1. orthorhombic Ge2NiZr3 in Pnma, No. 62: r2SCAN states at the Fermi level 0.56 per eV per atom
2. cubic Ba2LaO6Pt in Fm-3m, No. 225: r2SCAN states at the Fermi level 0.49 per eV per atom
3. orthorhombic FeRu2Ta3 in Cmmm, No. 65: r2SCAN states at the Fermi level 0.41 per eV per atom
4. triclinic AuCu3Zn3 in P-1, No. 2: r2SCAN states at the Fermi level 0.28 per eV per atom
5. Ti4SnS8 in R-3m: r2SCAN states at the Fermi level 0.47 per eV per atom
6. tetragonal BaIn2Ni2 in P4/nmm, No. 129: r2SCAN states at the Fermi level 0.69 per eV per atom
7. monoclinic Au2CuZn8 in C2/m, No. 12: r2SCAN states at the Fermi level 0.25 per eV per atom
8. cubic ErInPt4 in F-43m, No. 216: r2SCAN states at the Fermi level 0.59 per eV per atom
9. rhombohedral La5P8Y3 in R-3m, No. 166: r²SCAN+rVV10 states at the Fermi level 0.043 per eV per atom
10. monoclinic GaI5Y4 in C2/m, No. 12: r²SCAN+rVV10 states at the Fermi level 0.45 per eV per atom
11. orthorhombic Ag14AuIn in Amm2, No. 38: r2SCAN states at the Fermi level 0.25 per eV per atom
12. SrLa4Te5 in I4/mmm: r²SCAN+rVV10 states at the Fermi level 0.61 per eV per atom
13. rhombohedral Ba2Mg15Sc2 in R-3m, No. 166: r2SCAN states at the Fermi level 0.63 per eV per atom
14. orthorhombic BaMg5Si2 in Immm, No. 71: r2SCAN states at the Fermi level 0.22 per eV per atom
15. hexagonal Al4MgSr in P6/mmm, No. 191: r2SCAN states at the Fermi level 0.48 per eV per atom
16. monoclinic BaCs2Cu3F12 in C2/m, No. 12: r2SCAN states at the Fermi level 0.20 per eV per atom
17. La3Ni2 in C2/m: r2SCAN states at the Fermi level 0.79 per eV per atom
18. Sc2ZnP in Amm2: r2SCAN states at the Fermi level 0.59 per eV per atom
19. orthorhombic RhS3U in Pnma, No. 62: r2SCAN states at the Fermi level 0.43 per eV per atom
20. trigonal Li2Sr3Tl in P-3m1, No. 164: r2SCAN states at the Fermi level 0.72 per eV per atom
21. trigonal AuIn2Pt in P-3m1, No. 164: r2SCAN states at the Fermi level 0.36 per eV per atom
22. rhombohedral RuSc2Zn3 in R-3m, No. 166: r2SCAN states at the Fermi level 0.56 per eV per atom
23. tetragonal Ge2Pd2Th in I4/mmm, No. 139: r2SCAN states at the Fermi level 0.42 per eV per atom
24. Zn2In2Bi in P4/mbm: r2SCAN states at the Fermi level 0.36 per eV per atom